DFT results

Compound  Symmetry  Method  Result  lab value
Y$_4$MgGe$_3$  No. 162  r2SCAN meta-GGA  density ρ 5.16 g/cm³; atomization energy per atom 4.55 eV/atom; electronic DOS g(E$_F$) 0.169 per eV per atom  -
NOClF$_4$  No. 108  r²SCAN+D4  density ρ 2.40 g/cm³; energy relative to competing phases -36 meV atom⁻¹  -
Mg$_2$AuGa  No. 225  r2SCAN meta-GGA  density ρ 7.32 g/cm³; atomization energy per atom 2.78 eV/atom; electronic DOS g(E$_F$) 0.311 per eV per atom  -
Pb3O2(CO3)  Pna21  r²SCAN+rVV10  density ρ 8.29 g/cm³; atomization energy per atom 4.89 eV/atom  -
LiCeGe  No. 189  r2SCAN meta-GGA  density ρ 5.29 g/cm³; energy relative to competing phases -58 meV atom⁻¹; atomization energy per atom 3.87 eV/atom; electronic DOS g(E$_F$) 0.29 per eV per atom  -
Li$_6$B$_2$H  No. 187  GGA-PBE  density ρ 0.85 g/cm³; energy relative to competing phases 39 meV atom⁻¹; atomization energy per atom 2.84 eV/atom; electronic DOS g(E$_F$) 0.24 per eV per atom  -
germanium diarsenide  No. 26  optB86b-vdW  density ρ 4.92 g/cm³; energy relative to competing phases 16 meV atom⁻¹  -
Ba$_2$AcN$_2$Cl  No. 164  r²SCAN+rVV10  density ρ 6.29 g/cm³; energy relative to competing phases 8 meV atom⁻¹; atomization energy per atom 4.75 eV/atom  -
chalcopyrite silver indium telluride  -  r2SCAN meta-GGA  density ρ 5.82 g/cm³; energy relative to competing phases -37 meV atom⁻¹; atomization energy per atom 2.83 eV/atom  density = 6.12 g/cm³ (chalcopyrite, X-ray), cohesive energy = 2.68 eV per atom (heat of atomization)
Y$_2$MgZn$_2$  No. 139  r2SCAN meta-GGA  density ρ 4.85 g/cm³; energy relative to competing phases 184 meV atom⁻¹; atomization energy per atom 2.74 eV/atom; electronic DOS g(E$_F$) 0.41 per eV per atom  -
Rb2Au3Bi  R3m  r²SCAN+rVV10  density ρ 8.40 g/cm³; energy relative to competing phases 84 meV atom⁻¹; atomization energy per atom 2.84 eV/atom; electronic DOS g(E$_F$) 0.13 per eV per atom  -
CsZnAs  No. 194  r²SCAN+rVV10  density ρ 5.03 g/cm³; energy relative to competing phases -74 meV atom⁻¹; atomization energy per atom 2.41 eV/atom  -
CaMg$_4$Sb$_2$Te$_2$  No. 166  rev-vdW-DF2  density ρ 4.26 g/cm³  -
LiPbInSe3  Cmcm  r²SCAN+rVV10  density ρ 6.75 g/cm³; energy relative to competing phases 90 meV atom⁻¹; atomization energy per atom 3.40 eV/atom  -
vanadium pentoxide  No. 115  r2SCAN meta-GGA  density ρ 3.43 g/cm³; energy relative to competing phases 14 meV atom⁻¹; atomization energy per atom 5.83 eV/atom  V2O5 (orthorhombic, Pmmn): density = 3.35 g/cm³, cohesive energy = 3802 kJ/mol (atomization energy at 0 K)
NaBa$_2$CuO$_4$  No. 139  r²SCAN+rVV10  density ρ 5.60 g/cm³; energy relative to competing phases -25 meV atom⁻¹; atomization energy per atom 4.71 eV/atom  -
RbGaBr$_4$  No. 62  r²SCAN+rVV10  density ρ 3.77 g/cm³; energy relative to competing phases 11 meV atom⁻¹; atomization energy per atom 2.99 eV/atom  -
indium(I) iodide  No. 63  GGA-PBEsol  density ρ 5.80 g/cm³  density = 5.31 g/cm³ (orthorhombic, 298 K)
ordered Ba$_5$Te$_4$I$_{4.5}$Cl$_{1.5}$  No. 75  r²SCAN+rVV10  density ρ 5.27 g/cm³; energy relative to competing phases 63 meV atom⁻¹; atomization energy per atom 3.91 eV/atom  -
Y$_2$AsTe  No. 194  r2SCAN meta-GGA  density ρ 5.84 g/cm³; energy relative to competing phases -30 meV atom⁻¹; atomization energy per atom 5.11 eV/atom; electronic DOS g(E$_F$) 0.45 per eV per atom  -
Li$_2$AlGe  No. 225  r2SCAN meta-GGA  density ρ 3.12 g/cm³; atomization energy per atom 2.82 eV/atom; electronic DOS g(E$_F$) 0.188 per eV per atom  -
Mg$_2$P$_2$Se$_6$  No. 148  r²SCAN+rVV10  density ρ 4.06 g/cm³; energy relative to competing phases -94 meV atom⁻¹; atomization energy per atom 3.42 eV/atom  -
aluminum vanadate  No. 9  r2SCAN meta-GGA  density ρ 1.92 g/cm³; energy relative to competing phases 39 meV atom⁻¹; atomization energy per atom 6.09 eV/atom  -
cubic double perovskite strontium magnesium molybdate  -  r2SCAN meta-GGA  density ρ 5.28 g/cm³; energy relative to competing phases 5 meV atom⁻¹; atomization energy per atom 5.69 eV/atom  -